Computed values

We ran TASK on an O vacancy near the interface between monoclinic HfO2(001) and amorphous SiO2, HfO2 on top (0.6 Å from interface 1 on the amorphous SiO2 side) (remark: one site in one model; one charge is only metastable; the same calculation in HSE06 missed its lab check) and found that its ε(-1/-2) − E_VBM (monoclinic HfO2) is 5.88 eV.